First-principles data

Within PW91, NaScMn₂O₆ (I-42m, tetragonal) (remark: not the ground state) is found to have a maximum local spin moment of 2.596 Bohr magnetons.
AlBi₂FeO₆ (R3, rhombohedral) was studied in DFT-PBE, where its maximum local spin moment equals 3.719 Bohr magnetons.